{"compound": "In-doped Ir Σ5 (210)[001] symmetric tilt grain boundary (fcc)", "system": "substituting for Ir 1.2 Å from the boundary plane, one solute atom per 0.83 nm²", "method": "r²SCAN", "remark": "this method missed its lab check", "E_seg vs. substitutional solute in bulk Ir (E_seg < 0: segregation favored) [eV]": -0.51}